Computed values

At the transition-state theory on r2SCAN+rVV10 level, the etch step (*O)SiF3 + CH3F(g) → *OCH3 + SiF4(g) (CH3F breaking the last Si-O back bond; once the site has reacted with 1 HF) on hydroxylated α-quartz SiO2(0001) (9.7 geminal silanols/nm²) (1.44 nm² surface cell) (remark: this method missed its lab check on barriers; other bonds change too) shows a log10 of the rate of crossing the barrier in s⁻¹ (from the gas at 1 Torr, per free site, 25 °C) of -58.7, a log10 of the rate of crossing the barrier in s⁻¹ (from the gas at 1 Torr, per free site, 250 °C) of -33.1, a log10 of the rate of crossing the barrier in s⁻¹ (from the gas at 1 Torr, per free site, 600 °C) of -19.2, a log10 of the rate constant of crossing the barrier in s⁻¹ (from the adsorbed state, 25 °C) of -55.9, a log10 of the rate constant of crossing the barrier in s⁻¹ (from the adsorbed state, 250 °C) of -27.6 and a log10 of the rate constant of crossing the barrier in s⁻¹ (from the adsorbed state, 600 °C) of -12.6.